DFT results

PBE+D3(BJ) predicts that simple cubic Se (space group Pm-3m) (at 4.5 GPa) (remark: doubtful) has an enthalpy difference with respect to the C2/m structure of 1.29 meV atom⁻¹.